PBEsol predicts that MgCdS$_{2}$ (No. 160) (at 6 GPa) (remark: without LO-TO splitting) has a highest Γ-point phonon frequency of 384 cm-1.

PET-OMat-S (machine-learned potential) gives La$_{2}$Ta$_{3}$NbRu$_{6}$ (No. 107) (remark: doubtful: the cell and its end members may not have kept one structure) an E$_{mix}$ (ref. LaNb$_{2}$Ru$_{3}$ and LaTa$_{2}$Ru$_{3}$, both P4/mmm) of 0.805 meV/atom.